Computed values

optB88-vdW on rev-vdW-DF2 geometries gives an ordered monolayer of the amine C8H19N (R-NH2 → RNH2*, R = octyl) on bare β-Ga2O3(010) (2.91 molecules per nm², 2 per cell) (remark: not checked against measurements; the uncoated surface has a lower, rebuilt form; includes a rearrangement of the surface) an energy of reaction per attached molecule starting from the unfunctionalised substrate and the gas (negative if downhill) of -2.60 eV. r2SCAN ΔSCF on r2SCAN+rVV10 geometries predicts that a C atom (bonded to 3 H and O) of intact adsorbed MeOH on hydroxylated α-Al2O3(1-102), with 4.1 terminal OH and 4.1 bridging OH per nm² (coverage 0.82 per nm²) has a BE(C 1s) relative to E_vac of the surface prior to adsorption (single-line experimental calibration) of 291.93 eV. r2SCAN+rVV10 gives the etch step (*O)3SiF + CHF3(g) → (*O)2SiF2 + *OCHF2 (CHF3 breaking the Si-O back bond) on a-SiO2 with 4.1 F atoms/nm² (Si site with initial bond lengths Si-F 1.56 Å and Si-O 1.61, 1.62, 1.64 Å, breaking the 1.64 Å bond, 1.45 nm² cell) (remark: one patch of a glass that a learned potential made; one site of one small amorphous model; the surface is metastable, as it has a lower form) a ΔZPE‡ (relative to the adsorbed state) of -0.05 eV, a zero-point energy correction to the TS energy with respect to the isolated reactants of -0.03 eV, a ΔE_ZPE of adsorption into the pre-reaction state of 0.02 eV and a zero-point vibrational energy (ZPVE) contribution to the reaction energy from isolated reactants to product of 0.02 eV. r2SCAN with half a core hole gives an O atom (neighbours In at 2.10 Å (which has 5 O), In at 2.15 Å (5 O), In at 2.17 Å (6 O), In at 2.18 Å (6 O)) in am-In2O3 (defect-free, melt-quenched sample 6, broadened by 1 eV, energy scale aligned to the experimental peak of ZnO) (remark: such values missed their lab check; a learned potential made the glass) a leading-edge position of the O K-edge XAS at σ_abs = 0.25 Mb of 531.82 eV, a center of mass of the O K-edge XAS spectrum between 528 and 548 eV of 538.71 eV, an E_peak (O K-edge XAS, peak 1 of 3) of 533.5 eV, a photon energy of O K-edge absorption peak 2 of 3 of 538.3 eV and an O K-edge absorption peak energy (3rd of 3 peaks) of 540.7 eV. ωB97M-V//ωB97X-D3(BJ) predicts that the gas-phase dissociation NbF5(NHMe2)⁺ (in loosely held pieces) → NbF4(NHMe2) + F⁺ (remark: not checked against measurements) has an energy change on dissociation at 0 K of 13.68 eV. r2SCAN+rVV10 predicts that the reaction Al-N-H* + TaCl5 → Al-N-TaCl4* + HCl (next cycle's ligand exchange; following N-H* + AlMe3 → N-AlMe2* + CH4 and then N-AlMe2* + NH3 → N-AlMe(NH2)* + CH4 and then N-AlMe(NH2)* + NH3 → N-Al(NH2)2* + CH4; the grafted Al is bonded to one N and two NH2 of the surface) on (0001)-oriented beta-Si3N4 with surface concentrations of 6.0 NH2/nm2 and 6.0 NH/nm2 (slab area 1.50 nm² per cell) has a difference in surface-normal dipole per cell, reacted surface without any gaseous product minus the step's starting surface (positive towards the vacuum) of -1.08 e Å. r2SCAN meta-GGA predicts that an O atom (bonded to 1 In and 3 Zn; 3.08 Å from the defect) at interstitial H (charge -1; as a hydroxyl; nearest metals Zn at 2.3 Å, Zn at 2.3 Å, Zn at 2.5 Å, Zn at 2.6 Å and Zn at 2.8 Å) in amorphous In-Ga-Zn oxide (In:Ga:Zn = 2:1:3) (remark: such values missed their lab check; a learned potential made the glass; metals trap two of the electrons, and in HSE06 such forms are almost never as stable as charge +1; includes a lasting rearrangement of the glass) has a ¹⁷O quadrupole coupling C_Q (eQV_zz/h) of 1.29 MHz and a quadrupolar asymmetry parameter ηQ of 0.50. HSE06 hybrid DFT gives Li substituting for Mg (Li_Mg) in Mg3CdTe4 (P-43m) (alloy with ordered site occupancies) (remark: spin-orbit coupling matters here, and is left out; the host's gap may be too narrow; not checked against measurements) a transition level ε(+1/-1) measured from the VBM of 0.41 eV and a transition level ε(+1/-1) measured down from the CBM of 2.34 eV. harmonic transition-state theory on r2SCAN+rVV10//rev-vdW-DF2 predicts that the loss of one H atom from adsorbed CH3C(O)O to the Rh(100) surface, leaving CH2C(O)O* and H* (remark: the same calculation in rev-vdW-DF2 missed its lab check on barriers) has a log10 k_fwd (s⁻¹) at 200 °C of 7.9, a log10 k_fwd (s⁻¹) at 300 °C of 8.5, a log10 k_fwd (s⁻¹) at 400 °C of 8.9 and a log10 of the reverse rate constant in s⁻¹ at 300 °C, per site at unit coverages of 7.1. harmonic transition-state theory on optB88-vdW//rev-vdW-DF2 predicts that the reaction CHCHCHCHCHCH* → CHCHCHCHCHC* + H* on Pt(111) (remark: the same calculation in rev-vdW-DF2 missed its lab check on barriers) has a log10 k_fwd (s⁻¹) at 200 °C of 5.8, a log10 k_fwd (s⁻¹) at 300 °C of 7.1, a log10 k_fwd (s⁻¹) at 400 °C of 8.0 and a log10 of the reverse rate constant in s⁻¹ at 300 °C, per site at unit coverages of 5.7. LAK on r2SCAN geometries gives diamond (Fd-3m) with Ga on 1.56% of the C sites (2.8×10²¹ cm⁻³) (periodic array of neutral dopants, at the undoped r2SCAN lattice, no spin-orbit coupling) (remark: not checked against measurements; its carriers are neither clearly free nor bound; the valence band edge is ill-defined) a ΔE_VBM (doped − undoped, lowest sublevel, minority spin) of -0.992 eV, a minority-spin spectral weight of the lowest VBM sublevel of 35 %, an energy shift on doping of the second-lowest component of the split valence band maximum in the minority-spin channel of 0.740 eV and a VBM spectral weight in the second lowest of its split levels (minority spin) of 61 %. PBEsol ΔSCF on r2SCAN+rVV10 geometries gives a surface O atom (bonded to 3 W, and to Ti of the adsorbate; 0.3 Å above the adsorbate-free surface's top heavy atom; one of 2 alike) beside the adsorbed product of the step TiCl4 → TiCl3* + Cl* on W(110), with half a layer of O in threefold hollows (2×1) (coverage 0.88 per nm²) (remark: its lab check passed, but had no case like this; the product may have lower forms) an O 1s binding energy (referenced to the Fermi level, calibrated to one measured line) of 531.37 eV. rev-vdW-DF2 gives the bond scission step NiCl2* → NiCl* + Cl* on the Ni/Si-terminated (111) facet of NiSi at an initial coverage of 5.2 I* per nm² (cell cross-section 1.16 nm^2) (remark: this method missed its lab check on clean surfaces' barriers; the layer rearranges into a higher form than its reference, and a lower one may exist; it may split as it lands; the barrier may be too high, as the path starts above the reactants' lowest state; the saddle has no imaginary mode on a rigid slab; the saddle is mainly another motion than the bond's breaking) a reaction barrier measured from the adsorbed reactant of 0.47 eV. r2SCAN on HSE06 geometries predicts that Y substituting for Zr (Y_Zr) in ZrSiO4 (zirconium silicate) (I4_1/amd) (charge +1, spin 1, about C1 symmetry, nucleus: O with 1 Si at 1.66 Å and 2 Zr at 2.22 to 2.28 Å, 2.45 Å from the atom with the most spin) has an oxygen-17 quadrupole coupling constant (QCC) of 3.23 MHz and a site spin magnetisation (Voronoi-cell integration) of 0.259 electrons. ωB97M-V/SMD//B3LYP-D4 gives aqueous-phase silicon–nitrogen bond hydrolysis assisted by NH3 in silicon nitride modeled as the Si(NH2)(OH)2-NH2 cluster (extra explicit waters: 3, etchant: 1 M, mechanism: associative) (remark: this method missed its lab check) a ΔG(separated reactants → reactant complex) at 25 °C of 22.9 kJ mol⁻¹, a G(TS1) − G(separated reactants) for Si–O bond formation with H transfer at 25 °C of 51.5 kJ mol⁻¹, a G(first intermediate, adduct) − G(separated reactants) at 25 °C of 20.6 kJ mol⁻¹, a ΔG(IM2) relative to isolated reactants (adduct, T = 25 °C) of -1.0 kJ mol⁻¹, a G(TS3, Si-N breaking) − ΣG(isolated reactants) at 25 °C of 7.7 kJ mol⁻¹ and a product-complex free energy at 25 °C, referenced to the free reactants of -36.4 kJ mol⁻¹. r2SCAN meta-GGA gives Cr on Al's site in rhombohedral LaAlO3 (R-3c) (net spin 2 μB at charge +1 and 3 μB at charge 0) (remark: such energies were too low in their lab check) a vertical emission energy for radiative electron capture at charge state +1 of 2.43 eV, an E_opt (vertical), electron photoionization to the conduction band from charge 0 of 4.15 eV, an Eem for hole capture at q = 0 (vertical, if radiative) of 0.24 eV and a vertical optical ionization energy, hole to the valence band, initial charge state +1 of 1.96 eV. r2SCAN meta-GGA predicts that an O vacancy plus 2 F close to the interface between SiO2 and 4H-polytype SiC(11-20) (at a depth of 0.6 Å in amorphous SiO2 from interface 1) (remark: one site in one model; not checked against measurements) has a binding energy (positive if bound) relative to 2 separate atoms of interstitial F 5.4 Å into the amorphous SiO2 (Fermi level at the VBM of 4H-SiC) of 6.35 eV, a binding energy (positive if bound) relative to 2 separate atoms of interstitial F 5.4 Å into the amorphous SiO2 (Fermi level at mid-gap of 4H-SiC) of 3.74 eV and a binding energy (positive if bound) relative to 2 separate atoms of interstitial F 5.4 Å into the amorphous SiO2 (Fermi level at the CBM of 4H-SiC) of 1.14 eV. r2SCAN on r2SCAN+rVV10 geometries gives the reaction Si-O + CH3OH → Si-OCH3 + H-O of one molecule with one Si-O bond in phosphosilicate glass with one P to eight Si (modelled as Si32P4O74) (at one 1.61 Å bond picked as typical, with the attacked Si bonded to 4 O, and the leaving O to 2 Si at an angle of 132° to the bond) (remark: barely checked against measurements; the glass is a bond-switching model; probably about 0.2 eV too low, to judge by coupled cluster on molecules) a saddle-point energy (isolated molecule + pristine glass taken as zero) of 2.09 eV and a reaction barrier measured from the molecule's most stable state beside the bond of 2.35 eV. r2SCAN ΔSCF on r2SCAN+rVV10 geometries gives an N atom (in C6H18N3Ti; bonded to 2 C and Ti, and to Ta of the surface; one of 2 alike) of the adsorbed product of the step Ti(NMe2)4 → Ti(NMe2)3* + NMe2* on adsorbate-free Ta (110) facet (0.81 nm⁻² coverage) (remark: its lab check passed, but had no case like this; the product may have lower forms) a N 1s binding energy (referenced to the Fermi level, calibrated to one measured line) of 398.58 eV. PBEsol on rescaled r2SCAN geometries gives a free-standing 1.83 nm thick (101) film of Al3Ti (I4/mmm) (D022 structure, 21 atomic layers, both faces Al-terminated and cut 0.87 Å above the next Al layer, 300 K, current along [010]) (remark: not checked against measurements) a ballistic electrical conductance per unit transverse length of 10.0 G₀/nm, an area-normalized ballistic conductance of 0.424 ×10¹⁵ S/m², a ballistic conductance per unit area relative to bulk of 0.772 and an electrical conductivity normalized to the bulk value for the same constant relaxation time of 0.634. PBEsol on r2SCAN geometries predicts that the recoil ejection of HfCl from the surface of initially bare monoclinic HfO2(-111), then modified (O replaced by 2 Cl: 0.8 per nm²) (kick along the outward normal to the group HfCl as a whole with ligands that it shared with its neighbours, which has 5 Hf-O, 1 Hf-Cl and 1 Cl-Hf bonds to the surface and whose Hf lies 1.77 Å below the highest atom, 1.31 nm² cell at 0 K) (remark: not checked against measurements) has an energy to remove a neutral HfCl fragment to infinity without any relaxation of 21.07 eV. r2SCAN+rVV10 predicts that a ZrSSe (Se-Zr-S from the bottom) on PtSe2 bilayer sliding from AbC AbC to AbC BcA stacking (stacking written from the bottom layer up, anion sites capitalized, lattice mismatch fully accommodated by strain) (remark: not checked against measurements) has an interlayer binding energy per unit area in AbC AbC stacking of 19.05 meV/Å², an interlayer sliding barrier out of the AbC AbC stacking of 29.69 meV per unit cell, an interlayer sliding barrier per area (AbC AbC start) of 2.492 meV/Å², an energy barrier for sliding out of AbC BcA stacking of 8.16 meV per unit cell and an interlayer shear strength τs out of AbC AbC stacking of 532 MPa. harmonic transition-state theory on RPBE//rev-vdW-DF2 predicts that the reaction Hf(NH2)CpCl3* → Hf(HCl)Cp(NH)Cl2* on Hf/N-terminated HfN(100) (remark: the path's real top is probably higher; probably too high; only an estimate, as no saddle converged) has a log10 k_fwd (s⁻¹) at 200 °C of -11.5, a log10 k_fwd (s⁻¹) at 300 °C of -6.9 and a log10 k_fwd (s⁻¹) at 400 °C of -3.7. HSE06 hybrid DFT predicts that a Si dangling bond (backed by three Si) with B in place of the Si near the interface of SiO2 on Si0.75Ge0.25(001) strained to Si (0.8 Å from interface 2 on the Si0.75Ge0.25 side) (remark: one site in one model; shallow levels aren't counted) has a stable charge state q at EF = EV (Si0.75Ge0.25) of 0.00 e and a q(EF = E_CBM), Si0.75Ge0.25 of -1 e.